Calculated properties

r2SCAN run on MnCo2Ga4 intermetallic in P4/mmm, no. 123, (102) surface plane finished: work function φ = 4.5 eV
PBEsol run on PaSn4 intermetallic in I4/m, no. 87, (231) surface plane finished: work function φ = 4.1 eV
r2SCAN run on strontium lanthanum oxide (Sr3LaO4) in Pm-3m, no. 221, (110) surface plane finished: work function φ = 2.4 eV
r2SCAN run on zirconium telluride (Zr5Te4) in I4/m, no. 87, (120) surface plane finished: work function φ = 3.5 eV
PBEsol run on neodymium bismuth oxide (Nd2BiO2) in I4/mmm, no. 139, (101) surface plane finished: work function φ = 3.8 eV
r2SCAN run on palladium gallium oxide (PdGaO2) in P6_3/mmc, no. 194, (11-20) surface plane finished: work function φ = 4.7 eV
r2SCAN run on C14 Mg2Sr(10-12) slab finished: work function φ = 2.7 eV
r²SCAN+rVV10 run on HgZn2 in Cmcm, (001) surface finished: work function φ = 4.2 eV